Crystal  Space group  Theory  Result
ScUC2  R-3m  r2SCAN  mass density 8.81 g/cm^3; atomization energy per atom 6.66 eV atom⁻¹; N(EF) 0.359 per eV per atom
SiCF2  P3m1  r2SCAN  formation energy from the elements -1.44 eV atom⁻¹